When LaAl3O6 (space group C2/c, #15) is calculated with QSGW with the vertex, the quasiparticle band gap from QSGW including vertex corrections is 8.14 eV and the smallest direct gap in vertex-corrected quasiparticle self-consistent GW is 8.22 eV.
When rhombohedral Sb2Te3 is calculated with QSGW with the vertex, the quasiparticle band gap from QSGW including vertex corrections is 0.52 eV and the smallest direct gap in vertex-corrected quasiparticle self-consistent GW is 0.52 eV. As measured, Sb2Te3 (R-3m) has a band gap of 0.3 eV (rhombohedral).
When B4C (space group Cm, #8) is calculated with QSGW with the vertex, the quasiparticle band gap from QSGW including vertex corrections is 4.16 eV and the smallest direct gap in vertex-corrected quasiparticle self-consistent GW is 4.49 eV. Measurements on B4C (R-3m) find a band gap of 2.09 eV (optical measurements). Measurements on B4C (rhombohedral, R-3m) find a band gap of 2.1 eV (298 K, listed as direct).
When CaCd2Se2S (space group Cmc21, #36) is calculated with QSGW with the vertex, the quasiparticle band gap from QSGW including vertex corrections is 3.33 eV and the smallest direct gap in vertex-corrected quasiparticle self-consistent GW is 3.33 eV.
We ran QSGW with the vertex on CdGaSbTe (space group R3m, #160) and found that its quasiparticle band gap from QSGW including vertex corrections is 0.85 eV and its smallest direct gap in vertex-corrected quasiparticle self-consistent GW is 0.85 eV.
When HgCd2Se3 (space group Cc, #9) is calculated with QSGW with the vertex, the quasiparticle band gap from QSGW including vertex corrections is 1.27 eV and the smallest direct gap in vertex-corrected quasiparticle self-consistent GW is 1.27 eV.
When YSc5N6 (space group C2/m) is calculated with QSGW with the vertex, the quasiparticle band gap from QSGW including vertex corrections is 1.28 eV and the smallest direct gap in vertex-corrected quasiparticle self-consistent GW is 2.13 eV.
We ran QSGW with the vertex on ordered ZnTe0.25Se0.75 (space group R3m, #160) and found that its quasiparticle band gap from QSGW including vertex corrections is 2.01 eV and its smallest direct gap in vertex-corrected quasiparticle self-consistent GW is 2.01 eV.